ordered MoSe1.8Te0.2 in #8 by r2SCAN+D3(BJ) => average interlayer spacing 6.579 Å